{"compound": "hydroxylated α-quartz SiO2(0001) surface with a geminal silanol density of 9.7 OH/nm²", "system": "etch step (*O)2Si(OH)2 + HF(g) → (*O)2SiF(OH) + H2O(g) (HF replacing OH), 1.44 nm² cell", "method": "r2SCAN+rVV10", "d(Si–F) of the new bond in the product [angstrom]": 1.58}
{"compound": "dimer-reconstructed Si(100)-(2×1) surface with each dimer atom capped by one H", "system": "etch step (*Ge)2(*GeH)SiH + F2(g) → (*Ge)2SiHF + *GeHF (F2 breaking the Si-Ge dimer bond; Ge in place of three of the site's Si neighbours), 1.18 nm² cell", "method": "r2SCAN+rVV10", "d(Si–F) of the new bond in the product [angstrom]": 1.60, "d(Ge–F) of the new bond in the product [angstrom]": 1.77}
{"compound": "Si0.5Ge0.5(100)-(2×1) slab with every dimer atom bonded to a single H", "system": "etch step (*Ge)(*GeH)(*Si)SiF + HF(g) → (*Ge)(*Si)SiF2 + *GeH2 (HF breaking the Si-Ge dimer bond), at a site where one Si atom starts bonded to F at 1.61, Si at 2.36, Ge at 2.39, Ge at 2.45 Å, 1.22 nm² cell", "method": "r2SCAN+rVV10", "remark": "one random arrangement of the alloy", "d(Si–F) of the new bond in the product [angstrom]": 1.60, "d(Ge–H) of the new bond in the product [angstrom]": 1.52}
{"compound": "β-Si3N4(0001) (NH2: 6.0 nm⁻², NH: 6.0 nm⁻²)", "system": "etch step (*N)2SiF2 + HF(g) + MeOH(g) → (*N)SiF3 + *NH + CH3OH(g) (HF breaking the Si-N back bond, with MeOH as the proton's relay; once the site has reacted with 1 HF; the site also has a dative bond to *NH2), 1.50 nm² cell", "method": "r2SCAN+rVV10", "newly formed Si–F bond distance in the product state [angstrom]": 1.69, "newly formed N–H bond distance in the product state [angstrom]": 1.01}